r2SCAN meta-GGA predicts that ZnS(001) with a Hf overlayer has an interface energy of -0.85 J/m². r2SCAN meta-GGA gives ZnO(10-10) with a Ti$_{2}$AlC overlayer an interface energy of -3.11 J/m². r2SCAN meta-GGA predicts that In on Ge(110) has an interface energy of 0.40 J/m². r2SCAN meta-GGA predicts that InAlP$_{2}$(110) with a Ta$_{2}$B overlayer has an interface energy of 0.82 J/m². r2SCAN meta-GGA gives Li on O-terminated diamond(111) an interface energy of -6.94 J/m². r2SCAN meta-GGA gives In$_{2}$AsP(001) with a Hf$_{3}$Rh$_{5}$ overlayer an interface energy of 0.68 J/m². r2SCAN meta-GGA gives SiGe(100) with a Pd$_{3}$Sn overlayer an interface energy of 0.09 J/m². r2SCAN meta-GGA gives NbGa3 on diamond(110) an interface energy of 3.76 J/m². r2SCAN meta-GGA gives Ge(111) with a ScNi overlayer an interface energy of -0.66 J/m². r2SCAN meta-GGA gives HfNi2Ga on AlGaN2(000-1) an interface energy of 0.46 J/m². r2SCAN meta-GGA predicts that NbZn3 on ZnO(0001) has an interface energy of 1.07 J/m². r2SCAN meta-GGA gives AlN(0001) with a ZrSi$_{2}$ overlayer an interface energy of 1.04 J/m².